UO3 [P6322] / r2SCAN / energy of formation -3.16 eV per atom [measured: UO3 (phase not stated): formation enthalpy -294 kcal/mol (298 K)]
Li4CoFe2O7 [C2] / r2SCAN+U / energy of formation -1.76 eV per atom